At the r²SCAN level, SrLa2Pd4Ge4 (Immm, no. 71) shows an imaginary dielectric function ε_2 (interband only) at 3 eV of 8.7 and an imaginary dielectric function ε_2 (interband only) at 5 eV of 7.0. At the r²SCAN level, V2WCr (F-43m, no. 216) shows an imaginary dielectric function ε_2 (interband only) at 0.5 eV of 54, an imaginary dielectric function ε_2 (interband only) at 0.75 eV of 24, an imaginary dielectric function ε_2 (interband only) at 1 eV of 28, an imaginary dielectric function ε_2 (interband only) at 1.25 eV of 26, an imaginary dielectric function ε_2 (interband only) at 1.5 eV of 25 and an imaginary dielectric function ε_2 (interband only) at 2 eV of 30. According to r²SCAN, La3Ir2Zn9 (Immm, no. 71) has an imaginary dielectric function ε_2 (interband only) at 3 eV of 12 and an imaginary dielectric function ε_2 (interband only) at 5 eV of 7.5. According to r²SCAN, Au4In (Imma, no. 74) has an imaginary dielectric function ε_2 (interband only) at 3 eV of 7.2 and an imaginary dielectric function ε_2 (interband only) at 5 eV of 5.0.